Calculated properties

| crystal | symmetry | case | theory | remark | result | lab value |
|---|---|---|---|---|---|---|
| GaN | P6₃mc | ordered alloy with silicon at a site fraction x = 1/8 on the gallium sublattice, wurtzite-type, uncharged Ga₇SiN₈ cell in space group P3m1, [0001] tensile loading with all other stresses relaxed to zero | r²SCAN | on a coarse k-mesh that may miss the band edges | band gap (from the highest filled to the lowest empty level, so zero if the guest adds carriers, at r2SCAN's highest stress) 0.00 eV | - |
| tetragonal ZrO₂ | P4₂/nmc | tetragonal modification | r²SCAN | on a k-mesh that may miss the band edges | calculated band gap 4.59 eV | band gap 5.8 eV (tetragonal) |